Simulation summary

a-InGaZnO (In:Ga:Zn = 2:1:3), Zn atom (bonded to 4 O; 3.75 Å from the defect) at interstitial H (charge +1; as a hydroxyl; nearest metals Zn at 2.3 Å, Zn at 2.5 Å, Zn at 2.5 Å, Zn at 2.6 Å and Ga at 2.8 Å)
functional: r2SCAN
remark: such values missed their lab check; a learned potential made the glass
electric quadrupole interaction constant C_Q(⁶⁷Zn): -18.3 MHz
asymmetry parameter η of the electric field gradient tensor: 0.61

a-InGaZnO (In:Ga:Zn = 1:3:6), Zn atom (bonded to 4 O; 3.81 Å from the defect) at interstitial H (charge -1; as H on metal; nearest metals Zn at 1.7 Å, Zn at 1.7 Å, Ga at 2.9 Å, Zn at 3.1 Å and Ga at 3.4 Å)
functional: r2SCAN
remark: such values missed their lab check; a learned potential made the glass; usually not the lowest form at this charge
electric quadrupole interaction constant C_Q(⁶⁷Zn): -18.6 MHz
asymmetry parameter η of the electric field gradient tensor: 0.73

Ga-Zn-O in the amorphous phase (Ga:Zn at. ratio 1:1), Zn atom (neighbours O at 1.97, 2.07, 2.08 and 2.22 Å; H at 1.65 Å; nearest metal Zn at 2.97 Å; 1.65 Å from the defect) at interstitial H (charge -1; as H on metal; nearest metals Zn at 1.7 Å, Zn at 1.8 Å, Ga at 3.0 Å, Ga at 3.1 Å and Ga at 3.1 Å)
functional: LAK on r²SCAN geometries
remark: such values missed their lab check; a learned potential made the glass; usually not the lowest form at this charge
electric quadrupole interaction constant C_Q(⁶⁷Zn): -24.8 MHz
asymmetry parameter η of the electric field gradient tensor: 0.68

In-Zn-O in the amorphous phase (In:Zn at. ratio 1:2), Zn atom (bonded to 3 O; to 4 O without the defect; 1.63 Å from the defect) at an O vacancy (charge 0; the missing O was bonded to 2 In and 1 Zn; nearest metals Zn at 1.6 Å, In at 1.7 Å, In at 1.8 Å, In at 3.3 Å and Zn at 3.6 Å)
functional: HSE06 on r²SCAN geometries
remark: such values missed their lab check; a learned potential made the glass
electric quadrupole interaction constant C_Q(⁶⁷Zn): -10.0 MHz

Ga-Zn-O in the amorphous phase (Ga:Zn at. ratio 5:1), Zn atom (bonded to 4 O; 2.22 Å from the defect) at an O vacancy (charge +2; the missing O was bonded to 2 Ga and 1 Zn; nearest metals Zn at 2.2 Å, Ga at 2.4 Å, Ga at 2.9 Å, Zn at 3.3 Å and Ga at 3.3 Å)
functional: HSE06 on r²SCAN geometries
remark: such values missed their lab check; a learned potential made the glass; includes a lasting rearrangement of the glass
electric quadrupole interaction constant C_Q(⁶⁷Zn): 17.7 MHz

In-Zn-O in the amorphous phase (In:Zn at. ratio 1:5), Zn atom (bonded to 4 O at 1.91 to 2.01 Å) (the lower in coupling of 2 such), defect-free, quenched sample 3
functional: HSE06 on r²SCAN geometries
remark: such values missed their lab check; a learned potential made the glass
electric quadrupole interaction constant C_Q(⁶⁷Zn): 17.7 MHz

amorphous Ga-Zn oxide (Ga:Zn = 1:2), Zn atom (bonded to 4 O at 1.89 to 2.00 Å), defect-free, quenched sample 7
functional: r2SCAN
remark: such values missed their lab check; a learned potential made the glass
electric quadrupole interaction constant C_Q(⁶⁷Zn): -9.4 MHz
asymmetry parameter η of the electric field gradient tensor: 0.34

amorphous Ga-Zn oxide (Ga:Zn = 1:5), Zn atom (bonded to 4 O; 3.65 Å from the defect) at interstitial H (charge -1; as H on metal; nearest metals Zn at 1.6 Å, Zn at 1.7 Å, Zn at 3.1 Å, Zn at 3.5 Å and Ga at 3.5 Å)
functional: LAK on r²SCAN geometries
remark: such values missed their lab check; a learned potential made the glass; usually not the lowest form at this charge; includes a lasting rearrangement of the glass
electric quadrupole interaction constant C_Q(⁶⁷Zn): 17.6 MHz